| formula | case | method | remark | quadrupole coupling C_Q of ¹⁷O [MHz] |
|---|---|---|---|---|
| a-Ga-Zn-O (cation ratio Ga:Zn = 1:5) | O atom (bonded to 4 Zn at 1.80 to 2.25 Å), defect-free, quenched sample 3 | r2SCAN with semicore states | such values missed their lab check; a learned potential made the glass; the sign means little, as η is near 1 | 2.57 |